Computed values

Compound & Space group & Method & Remark & Formation energy [eV atom⁻¹] \\
\hline
Tl₂MnSnTe₄ & I-42m & SOGGA & doubtful: it includes the strain energy of another functional's geometry & -0.12 \\
SnPt₂MoTe₈ & P2/m & HSE06 & doubtful: it includes the strain energy of another functional's geometry & -0.23 \\